First-principles data

Co (space group P6_3/mmc), triangular Co island of 10 atoms on the (0001) surface, unreconstructed, monolayer-high, unfaulted stacking, 6×6 supercell, A-type step edges (square microfacets) / GGA-PBEsol / energy gain upon relaxation: 0.40 eV / mean intra-island bond length: 2.413 Å / average elevation Δz above the pristine terrace: 1.86 Å / mean local magnetic moment per atom of the island: 1.82 μ_B